DFT results

DFT (r2SCAN) gives Sr5Pd2Zn5 (C2/m) a mean Bader charge (Sr) of 1.30 e, a mean Bader charge (Pd) of -1.28 e and a mean Bader charge (Zn) of -0.78 e.
r²SCAN+rVV10 gives triclinic C9H13N5S2 (P-1) a mean Bader charge (C) of 0.49 e, a mean Bader charge (H) of 0.18 e, a mean Bader charge (N) of -1.32 e and a mean Bader charge (S) of -0.11 e.
r²SCAN+rVV10 predicts that monoclinic C2H4N8O2Zn (C2/c) has a mean Bader charge (Zn) of 1.40 e, a mean Bader charge (C) of 1.08 e, a mean Bader charge (O) of -1.27 e, a mean Bader charge (N) of -0.45 e and a mean Bader charge (H) of 0.64 e.
DFT (r2SCAN) predicts that tetragonal IrGaSn (I4/mmm) has a mean Bader charge (Ir) of -1.27 e, a mean Bader charge (Ga) of 0.54 e and a mean Bader charge (Sn) of 0.74 e.
DFT (r2SCAN) gives tetragonal Mo5Cr4 (I4/mmm) a mean Bader charge (Mo) of -0.15 e and a mean Bader charge (Cr) of 0.19 e.
DFT (r2SCAN) predicts that Ag2NiTi2Se6 (P-31m) has a mean Bader charge (Ag) of 0.43 e, a mean Bader charge (Ni) of 0.70 e, a mean Bader charge (Ti) of 1.73 e and a mean Bader charge (Se) of -0.83 e.
r²SCAN+rVV10 gives HfTeS4 (P2/m) a mean Bader charge (Hf) of 2.23 e, a mean Bader charge (Te) of 1.31 e and a mean Bader charge (S) of -0.88 e.
DFT (r2SCAN) gives hexagonal Sc2CBi (P6_3/mmc) a mean Bader charge (Sc) of 1.63 e, a mean Bader charge (C) of -2.30 e and a mean Bader charge (Bi) of -0.96 e.
DFT (r2SCAN) predicts that monoclinic CuCrSe4 (P2_1/c) has a mean Bader charge (Cu) of 0.52 e, a mean Bader charge (Cr) of 1.20 e and a mean Bader charge (Se) of -0.43 e.
DFT (r2SCAN) predicts that monoclinic Sr3Al2Ge4 (C2/m) has a mean Bader charge (Sr) of 1.34 e, a mean Bader charge (Al) of 1.07 e and a mean Bader charge (Ge) of -1.54 e.
r²SCAN+U gives tetragonal ordered Li2Ge0.5Si0.5VO5 (P-4m2) a mean Bader charge (Li) of 0.91 e, a mean Bader charge (Ge) of 2.47 e, a mean Bader charge (V) of 2.15 e, a mean Bader charge (Si) of 3.31 e and a mean Bader charge (O) of -1.37 e.
DFT (r2SCAN) gives orthorhombic Na4AgCl5 (Immm) a mean Bader charge (Na) of 0.88 e, a mean Bader charge (Ag) of 0.61 e and a mean Bader charge (Cl) of -0.83 e.
DFT (r2SCAN) gives orthorhombic HfTi5Ga6 (Immm) a mean Bader charge (Hf) of 0.91 e, a mean Bader charge (Ti) of 0.95 e and a mean Bader charge (Ga) of -0.95 e.
DFT (r2SCAN) predicts that orthorhombic Ag4Zn2Al (Cmmm) has a mean Bader charge (Ag) of -0.35 e, a mean Bader charge (Zn) of 0.18 e and a mean Bader charge (Al) of 1.06 e.
DFT (r2SCAN) gives monoclinic LiTlZnSe2 (C2/m) a mean Bader charge (Li) of 0.88 e, a mean Bader charge (Tl) of 0.58 e, a mean Bader charge (Zn) of 0.79 e and a mean Bader charge (Se) of -1.12 e.
DFT (r2SCAN) predicts that tetragonal Sc6CrS8 (I4/mmm) has a mean Bader charge (Sc) of 1.72 e, a mean Bader charge (Cr) of 1.22 e and a mean Bader charge (S) of -1.44 e.
DFT (r2SCAN) gives monoclinic Ba2Pt5Si4 (C2/m) a mean Bader charge (Ba) of 1.36 e, a mean Bader charge (Pt) of -1.36 e and a mean Bader charge (Si) of 1.02 e.
r²SCAN+U+rVV10 predicts that orthorhombic K3Ti2Cl9 (Cmc2_1) has a mean Bader charge (K) of 0.89 e, a mean Bader charge (Ti) of 1.89 e and a mean Bader charge (Cl) of -0.72 e.
DFT (r2SCAN) predicts that cubic YScCu4 (F-43m) has a mean Bader charge (Y) of 1.52 e, a mean Bader charge (Sc) of 1.46 e and a mean Bader charge (Cu) of -0.74 e.
r²SCAN+rVV10 predicts that monoclinic TiNb2Te6 (C2/m) has a mean Bader charge (Ti) of 1.47 e, a mean Bader charge (Nb) of 1.22 e and a mean Bader charge (Te) of -0.65 e.
DFT (r2SCAN) predicts that LaAgZnAs2 (P3m1) has a mean Bader charge (La) of 1.65 e, a mean Bader charge (Ag) of 0.02 e, a mean Bader charge (Zn) of 0.57 e and a mean Bader charge (As) of -1.12 e.
DFT (r2SCAN) predicts that LaZnGeF (P4/nmm) has a mean Bader charge (La) of 1.84 e, a mean Bader charge (Zn) of 0.13 e, a mean Bader charge (Ge) of -1.13 e and a mean Bader charge (F) of -0.85 e.
DFT (r2SCAN) gives cubic HfRuTe (F-43m) a mean Bader charge (Hf) of 1.60 e, a mean Bader charge (Ru) of -1.13 e and a mean Bader charge (Te) of -0.47 e.
DFT (r2SCAN) predicts that trigonal Sr2Zn2O2TeSe (P3m1) has a mean Bader charge (Sr) of 1.57 e, a mean Bader charge (Zn) of 0.85 e, a mean Bader charge (O) of -1.42 e, a mean Bader charge (Te) of -0.91 e and a mean Bader charge (Se) of -1.09 e.